the reaction Al(C2H5)2(Cp)* → Al(C2H5)2* + (Cp)* on Al/Ir-terminated IrAl(110)
functional: harmonic transition-state theory on rev-vdW-DF2
remark: this method missed its lab check on barriers; an adsorbate's ring lies on the surface, and has nearly left its metal
log10(k_1/s⁻¹), forward step, T = 200 °C: 6.7
log10(k_1/s⁻¹), forward step, T = 300 °C: 8.2
log10(k_1/s⁻¹), forward step, T = 400 °C: 9.2

thermal Ir ALD process (precursor: Ir(C2H4)2(C5H5), reactant: HCOOH, substrate: Ir(211)), doses: 10 Pa for 2 s then 100 Pa for 10 s, with 5 s purges
functional: a mean-field microkinetic model on optB88-vdW//rev-vdW-DF2 (worse than guessing on published processes)
remark: this model missed its lab check; every site acts as a step edge in the model; the precursor already loosens a ligand as it lands; the model has no sink for the precursor's carbon, so any that stays limits growth; self-limited growth, with solid C favoured
net number of Ir atoms deposited per unit area per cycle at 100 °C: 3.5 atoms/nm²
net number of Ir atoms deposited per unit area per cycle at 400 °C: 6.2 atoms/nm²

a Ga dangling bond (backed by three N) with added Cl near the interface of SiO2 on the polar faces of Al0.25Ga0.75N, 0.6 Å into the Al0.25Ga0.75N from interface 1, the metal face, (0001), of Al0.25Ga0.75N against SiO2
functional: r2SCAN
remark: one site in one model; the site was built around H, so may be tight; a lower structure may be missing; the passivant also bonds to other atoms; a nearby site is lower; a lower state of another sort isn't counted; not checked against measurements
energy required to remove the Cl atom to a free neutral atom at fixed defect charge -1: 3.40 eV

decomposition of chemisorbed or physisorbed CH2CH to surface-bound CH2C and H on Si/Ti-terminated Ti5Si3(0001)
functional: harmonic transition-state theory on RPBE//rev-vdW-DF2
remark: the program warned about an electronic state; an adsorbed atom has sunk below the surface
log10 of the reverse rate constant in s⁻¹ at 300 °C, per site at unit coverages: 3.7

amorphous indium gallium oxide with an atomic In:Ga ratio of 2:1, O atom (bonded to 3 In; 3.37 Å from the defect) at interstitial H (charge -1; as a hydroxyl; nearest metals In at 2.8 Å, In at 2.9 Å, Ga at 2.9 Å, In at 3.0 Å and In at 3.1 Å)
functional: r2SCAN
remark: such values missed their lab check; a learned potential made the glass; metals trap two of the electrons, and in HSE06 such forms are almost never as stable as charge +1; includes a lasting rearrangement of the glass
¹⁷O NMR quadrupolar coupling parameter C_Q: 5.85 MHz
quadrupolar asymmetry: 0.30

RhCl2* dissociation to RhCl* + Cl* on P/Rh(211) with 3.7 P atoms/nm², in-plane cell area 1.07 nm²
functional: optB88-vdW//rev-vdW-DF2
remark: the same calculation in rev-vdW-DF2 missed its lab check on clean surfaces' barriers
activation barrier relative to the adsorbed reactant: 0.06 eV
reverse activation energy relative to the separately adsorbed products: 0.50 eV
coverage-induced shift of the transition-state energy from its clean-surface value, both relative to the gas phase: 0.70 eV

Al4Sb3As (P-43m), interstitial Cr, an ordered alloy
functional: DD-RSH-CAM
d_NN(Cr–Al) at q = +2: 2.84 angstrom
d_NN(Cr–Al) at q = +1: 2.80 angstrom

SiO2(101) surface (α-cristobalite) bearing 4.9 OH/nm² as single silanols, reaction O-H* + Fe(acac)3 → O-Fe(acac)2* + Hacac (first ligand exchange), A = 1.63 nm² per surface cell
functional: r2SCAN+rVV10
ΔE_ZPE of adsorption, prior to reaction: 0.00 eV
ZPE(separated products) − ZPE(separated reactants): 0.01 eV

amorphous In-Zn oxide (In:Zn = 5:1), O atom (bonded to 3 In at 2.01 to 2.17 Å), defect-free, quenched sample 3
functional: r2SCAN
remark: such values missed their lab check; a learned potential made the glass
¹⁷O NMR quadrupolar coupling parameter C_Q: -3.64 MHz
quadrupolar asymmetry: 0.89

amorphous form of Ga2O3, O atom (bonded to 3 Ga; 2.73 Å from the defect) at interstitial H (charge -1; as a hydroxyl; nearest metals Ga at 2.5 Å, Ga at 2.6 Å, Ga at 3.1 Å, Ga at 3.1 Å and Ga at 3.2 Å)
functional: r2SCAN
remark: not checked against measurements; a learned potential made the glass; metals trap two of the electrons; includes a lasting rearrangement of the glass; without the cell's charged background, about 0.2 eV higher per unit of positive charge; with the core hole its sign may differ
initial-state contribution to the O 1s binding energy shift from the average over O atoms in the defect-free film: -0.64 eV
initial-state oxygen 1s core-electron binding energy minus that of the same atom without the defect: 0.09 eV

isolated Rh adatom on Pd(111) at an A step (square microfacet)
functional: PBEsol
remark: the same calculation in r2SCAN+rVV10 missed its lab check on metal adatoms; the adatom is metastable, as it's lower once it enters or rearranges the surface
adsorption energy of the adatom attached to the step from the lower terrace, free-atom reference (negative = bound): -5.438 eV

ordered In0.75Al0.25As (#215), K incorporated on the Al sublattice, chemically ordered alloy
functional: HSE06
d_NN(K–As) at q = +1: 3.12 angstrom
off-center displacement of K (charge state +1): 1.18 angstrom
d_NN(K–As) at q = 0: 3.00 angstrom
off-center displacement of K (charge state 0): 1.03 angstrom
d_NN(K–As) at q = -1: 2.91 angstrom
off-center displacement of K (charge state -1): 0.91 angstrom

gaseous GaCl(OH)2, name: chlorodihydroxogallium
functional: binary-encounter-Bethe (BEB) theory on Hartree-Fock orbitals with an ωB97M-V threshold
remark: this method missed its lab check
total electron ionization (EI) cross-section maximum: 8.81 Å²

decomposition of surface-bound SiH3Cl to surface-bound SiH2Cl and H on Si-terminated MnP-type RhSi(011) (b < a < c) bearing a F precoverage of 15.2 per nm², in-plane cell area 1.58 nm²
functional: r2SCAN+rVV10//rev-vdW-DF2
remark: the same calculation in rev-vdW-DF2 missed its lab check on clean surfaces' barriers; the layer has a lower arrangement that the search missed; the surface itself rearranges; counts from the reactant's rearranged layer; the top may be too high, as its layer is in a higher form than the reactant's; may include a further rebuilding of the surface; the layer is metastable; a lower path, on which other bonds change too, may exist; only an estimate, as no saddle converged; a reactant or product has no intact minimum; it binds differently on the clean surface
coverage-induced shift of the transition-state energy from its clean-surface value, both relative to the gas phase: 1.87 eV

fluorinated monoclinic HfO2(-111), with 18.3 F per nm², C atom (bonded to 2 F and C; one of 2 alike) of intact adsorbed hexafluorobutadiene, coverage 0.76 per nm²
functional: PBEsol ΔSCF on r2SCAN+rVV10 geometries
remark: not checked against measurements; the surface is metastable, as it has a lower form
BE(C 1s) − BE(C 1s, C bonded to 2 F and C in C4F6 gas): -0.51 eV

bare tetragonal SrTiO3(001), TiO2-ended, ordered monolayer of the amine C4H11N (R-NH2 → RNH2*, R = butyl), packing density 3.3 molecules/nm², 1 per supercell
functional: rev-vdW-DF2
remark: this kind of calculation missed its lab check; such tilts were far too large
tilt angle of the tails relative to the surface normal: 68 deg

near-interface In_Hf in an a-HfO2/a-In2O3 stack, within a-HfO2, 0.4 Å beyond interface 1, first shell of 6 O
functional: HSE06
remark: one site in one model; involves a charge at which the stack's own anions bond to each other; not converged with the cell's size; this method missed its lab check
effective correlation energy U_eff at charge state 0: -0.70 eV

wurtzite GaN (P63mc), In on Ga's site next to Li on Ga's site, charge -2, Cs symmetry, atom: the defect's Li, with 4 N as neighbours
functional: r2SCAN
largest principal self-force constant with all other atoms frozen: 6.42 eV/Å²
middle eigenvalue of the on-site force-constant matrix with all other atoms held fixed: 5.84 eV/Å²
on-site IFC (softest axis, other atoms fixed): 5.75 eV/Å²

orthorhombic Pmc2₁ MgZnO2 with Nb at 1.3×10²¹ cm⁻³ on 6.25% of Mg sites, ordered alloy supercell, periodic charge-neutral doping, pristine r2SCAN lattice constants, SOC not included
functional: r2SCAN
remark: the same calculation in HSE06 missed its lab check
calculated band gap change of the undoped host at the same electron concentration in a jellium background: -0.030 eV
blue shift of the absorption edge of the undoped host at the same electron concentration in jellium: 1.085 eV
optical effective mass of the undoped host with the same number of electrons added in a jellium background: 0.505 m_e
Drude plasma frequency of the pristine host with the same electron concentration and a uniform compensating background: 1.90 eV

a-SiC:H (42 at.% H, Si40C44H60), reaction Si-Si + HBr → Si-Br + H-Si of one molecule with one Si-Si bond, mean of representative bonds, n = 3
functional: rev-vdW-DF2 on r2SCAN+rVV10 geometries
remark: barely checked against measurements; the glass is a bond-switching model; probably about 0.2 eV too low, to judge by coupled cluster on molecules; many such bonds gave no path
transition state energy E_TS (referenced to the free gas and pristine glass): 1.74 eV
E_a (from the molecule's lowest state next to the bond): 1.24 eV

dissociation step [Ce(C4H4O6)(H2O)6]⁺ = [Ce(C4H4O6)(OH)(H2O)5] + H⁺ (aqueous), ligand, in any protonation state: L-tartrate
functional: LC-ωPBE-D3(BJ)/SMD//B3LYP-D4 with no outer waters and a literature proton hydration energy
remark: the same calculation in ωB97M-V/SMD missed its lab check; the method's mean absolute error on like measurements is 4.1 log units
−log K_a at 25 °C: 12.0

MFM capacitor at V = 0 (film: Pca21 ZrO2 (001), both electrodes: TiN (111) with N termination), d = 8 cation planes, B1-phase TiN strained to be commensurate with the film, one domain, abrupt junctions, P referred to the cubic fluorite parent phase
functional: HSE06 band edges on the r2SCAN+rVV10 line-up
remark: this method missed its lab check; an electrode reconstructed
Schottky barrier for electrons Φ_Bn (P away from the contact): 2.80 eV
φ_Bn at the interface where P points from the film into the electrode: 4.39 eV
hole Schottky barrier height with polarization pointing away from the interface: 2.79 eV
hole Schottky barrier height with polarization pointing toward the interface: 1.20 eV

Hf0.5Zr0.5O2 (polar orthorhombic Pca2₁) doped with Sr on 6.25% of the cation sublattice and charge-balanced by vacancies on 3.12% of O sites, (111) film, +2% biaxial strain, Hf15Zr15Sr2O62 SQS cell, homogeneous polarization switching with polar and spacer layers interchanged
functional: PBEsol
remark: not checked against measurements; a lower form of the start was found late in this method
ferroelectric switching barrier: 40.1 meV per formula unit
ΔE between final and initial polarization states, E_final − E_initial, with dopants kept on their original sites: 28.5 meV per formula unit
P_s = ΔP/2 along the c axis: 35.2 μC/cm2

amorphous In-Ga-Zn oxide (In:Ga:Zn = 2:1:3), O atom (bonded to 1 In, 1 Ga and 1 Zn; 3.04 Å from the defect) at an O vacancy holding two H (charge +2; as one H on metal and a hydroxyl; the missing O was bonded to 1 Ga and 3 Zn; nearest metals Zn at 1.9 Å, Zn at 2.0 Å, Zn at 2.3 Å, Ga at 3.1 Å and Zn at 3.4 Å)
functional: r2SCAN
remark: not checked against measurements; a learned potential made the glass; without the cell's charged background, about 0.2 eV higher per unit of positive charge; with the core hole its sign may differ
initial-state contribution to the O 1s binding energy shift from the average over O atoms in the defect-free film: 0.07 eV
initial-state oxygen 1s core-electron binding energy minus that of the same atom without the defect: -0.02 eV